Computed values

bare Cu(100), ordered monolayer of the sulfonic acid C4H10O3S (R-SO3H → RSO3* + ½ H2, R = butyl), 5.26 molecules per nm², 2 per cell by optB88-vdW on rev-vdW-DF2 geometries (remark: this kind of calculation missed its lab check; such changes were mostly too negative; noisy by about 0.05 eV) -> ΔΦ -0.52 eV
reaction H2* + I* → HI* + H* on Al-terminated θ-CuAl2(001) precovered with 6.8 I per nm², 1.46 nm² cell by RPBE//rev-vdW-DF2 (remark: not checked against measurements; the surface itself rearranges) -> Δ_rE for separately adsorbed species -0.26 eV
reaction Rh(CH2CHCH2)(CO)2* → Rh(CH2CHCH2)(CO)* + CO* on Si-terminated MnP-type RhSi(011) (axes b < a < c) precovered with 3.8 CH2CHCH2 per nm², 1.58 nm² cell by optB88-vdW//rev-vdW-DF2 (remark: the same calculation in rev-vdW-DF2 missed its lab check on clean surfaces' barriers; the layer has a lower arrangement that the search missed; the layer rearranges into a higher form than its reference, and a lower one may exist; any barrier to entering the layer is left out) -> transition-state energy referenced to the vapor-phase reactant -1.28 eV
adsorbate-free cubic-phase TaN(100) with structural distortion, surface N atom (bonded to 4 Ta, and to Al of the adsorbate; 0.2 Å above the adsorbate-free surface's top heavy atom) beside intact adsorbed AlEt3, coverage 0.65 per nm² by RPBE ΔSCF on r²SCAN+rVV10 geometries (remark: its lab check passed, but had no case like this; the thin slab distorts; the surface is metastable, as it has a lower form; the slab is probably too thin, so it may be 0.4 eV off) -> E_B(N 1s) (E_F = 0, calibrated to one experimental line) 397.78 eV, N 1s relative binding energy (substrate line set to zero) -0.67 eV
amorphous oxide with a metal composition of In:Ga:Zn = 10:1:1, O atom (bonded to 2 In and 1 Ga; to 3 In and 1 Ga without the defect; 3.86 Å from the defect) at an O vacancy (charge 0; the missing O was bonded to 4 In; nearest metals In at 1.5 Å, In at 1.9 Å, In at 2.4 Å, In at 2.6 Å and In at 3.7 Å) by r2SCAN meta-GGA (remark: such values missed their lab check; a learned potential made the glass; includes a lasting rearrangement of the glass) -> oxygen-17 quadrupolar coupling C_Q 5.25 MHz, EFG asymmetry parameter η 0.28
trinickel silicide (Pm-3m), Co hopping between interstitial positions by optB86b-vdW on r²SCAN geometries -> μ(Co) in the lowest-energy state 0.45 Bohr magnetons
wurtzite gallium nitride (P63mc), Ga-site vacancy paired with Ca at the Ga position, net spin 2 μB at charge -2 and 1 μB at charge -3 by HSE06 hybrid DFT (remark: one charge is never the lowest (negative U); the pair isn't bound at some charges) -> E(-2/-3) - E_VBM 2.05 eV, E_CBM - E(-2/-3) 1.16 eV
BeO in the flat-layer P6_3/mmc-type hexagonal structure (planarity imposed), 4.17% of cation sites occupied by Mg, stress-free, one quasi-random Be46Mg2O48 cell by r²SCAN+rVV10 -> ECN of Be 3.0, mean Be bond length 1.558 Å, ECN of Mg 3.5, mean Mg bond length 1.854 Å, ECN of O 2.9, mean O bond length 1.560 Å